First-principles data

amorphous SiO2 with 4.1 OH per nm², reaction O-H* + Hf(NMe2)4 → O-Hf(NMe2)3* + HNMe2 (Hf(NMe2)4 = tetrakis(dimethylamido)hafnium) at a full inhibitor layer of bis(dimethylamino)dimethylsilane (bound by SiMe2(NMe2)2 + H* → SiC4H12N* + C2H7N; 2.1 per nm²), less one molecule per cell,, 1.45 nm² cell
functional: rev-vdW-DF2//r2SCAN+rVV10
remark: not checked against measurements; from a constrained structure, not a true saddle; one patch of a glass that a learned potential made; the reference layer relaxed to a lower form; the slab has a lower form
transition-state energy (relative to the separated reactants): -0.44 eV
activation barrier (from the adsorbed state): 0.23 eV